Calculated properties

* cubic IrZn6 [Fm-3m, #225]: r2SCAN wavelength (dip in reflectance) 510 nm, reflectance (dip in reflectance) 35 %
* tetragonal La2AuAl7 [P-4m2, #115]: r2SCAN wavelength (dip in reflectance) 460 nm, reflectance (dip in reflectance) 57 %
* monoclinic MnVS4 [P2/m, #10]: r2SCAN+rVV10 wavelength (dip in reflectance) 390 nm, reflectance (dip in reflectance) 34 %
* trigonal Sr2ScS3 [P-3m1, #164]: r2SCAN wavelength (dip in reflectance) 580 nm, reflectance (dip in reflectance) 3 %
* tetragonal Sc4Ni3Ru [P4/mmm, #123]: r2SCAN wavelength (dip in reflectance) 540 nm, reflectance (dip in reflectance) 35 %
* L10 FeNi [P4/mmm, #123]: r2SCAN wavelength (dip in reflectance) 410 nm, reflectance (dip in reflectance) 52 %
* trigonal La2Pd4GaSn [P-3m1, #164]: r2SCAN wavelength (dip in reflectance) 540 nm, reflectance (dip in reflectance) 33 %
* orthorhombic Ru3GaAl2 [Cmmm, #65]: r2SCAN wavelength (dip in reflectance) 560 nm, reflectance (dip in reflectance) 23 %
* rhombohedral SrMgAg4Sn2 [R-3m, #166]: r2SCAN wavelength (dip in reflectance) 500 nm, reflectance (dip in reflectance) 54 %
* tetragonal Ti4CoGe [P4/mcc, #124]: r2SCAN wavelength (dip in reflectance) 490 nm, reflectance (dip in reflectance) 49 %
* monoclinic Sr2NiP2 [C2/m, #12]: r2SCAN wavelength (dip in reflectance) 400 nm, reflectance (dip in reflectance) 28 %
* rhombohedral LiMgPd4Sn2 [R-3m, #166]: r2SCAN wavelength (dip in reflectance) 460 nm, reflectance (dip in reflectance) 22 %
* tetragonal Mg3Pt12Sn [P4/mmm, #123]: r2SCAN wavelength (dip in reflectance) 740 nm, reflectance (dip in reflectance) 60 %
* hexagonal EuHg3 [P63/mmc, #194]: r2SCAN wavelength (dip in reflectance) 610 nm, reflectance (dip in reflectance) 49 %
* tetragonal CaYAg2 [P4/mmm, #123]: r2SCAN wavelength (dip in reflectance) 600 nm, reflectance (dip in reflectance) 42 %
* cubic NiPtCuIn [F-43m, #216]: r2SCAN wavelength (dip in reflectance) 750 nm, reflectance (dip in reflectance) 55 %